DFT results

bare Ge(100) p(2×2) surface with tilted dimers, surface Ge atom (bonded to H and 3 Ge; 0.7 Å below the adsorbate-free surface's top heavy atom) beside intact adsorbed SiHMe3, adsorption density 0.78 nm⁻² by r2SCAN+rVV10 => d(Ge–H) 1.81 Å, shortest Ge-Ge bond distance 2.46 Å, largest bonded Ge–Ge distance 2.57 Å